According to DFT (LDA), Al$_3$PtCu$_2$ (Cmmm) has a V/N of 13 A^3/atom. At the DFT-PBEsol level, TiHfSe$_4$ (P2$_1$) shows a V/N of 21 A^3/atom. At the r2SCAN+D3(BJ) level, GaCu$_3$Sr (I4mm) shows a V/N of 18 A^3/atom. At the DFT-PBEsol level, SrScAg2 (P4/mmm) shows a V/N of 23 A^3/atom.